SrCuZnF7 (space group P-1) by r2SCAN -> net spin moment 0.00 μB/atom
NiAl5O6(OH)6 (space group Pmn21) by r²SCAN+U (remark: the magnetic order is undecided) -> net spin moment 0.04 μB/atom
Ni2TaSi (space group Cmcm) by r2SCAN -> net spin moment 0.00 μB/atom
Al(SCN)3 (space group P-31m) by r²SCAN+rVV10 -> net spin moment 0.00 μB/atom
Sr8Ru4WTeO24 (space group C2/m) by r2SCAN -> net spin moment 0.00 μB/atom
Ga2V2S5 (space group R-3m) by r2SCAN -> net spin moment 0.00 μB/atom
Zr2NbMoN4 (space group Pmn21) by r2SCAN -> net spin moment 0.00 μB/atom
ReFeNi2 (space group C2/m) by r2SCAN (remark: the magnetic order is undecided) -> net spin moment 1.04 μB/atom
Co2CrOsO6 (space group R-3) by r²SCAN+U -> net spin moment 0.60 μB/atom
LiGeBO3 (space group Cc) by r2SCAN -> net spin moment 0.00 μB/atom
BaMnSc2S5 (space group Pnnm) by r2SCAN -> net spin moment 0.00 μB/atom
CrRuSbO7 (space group C2221) by r²SCAN+U+rVV10 (remark: the magnetic order is undecided) -> net spin moment 0.02 μB/atom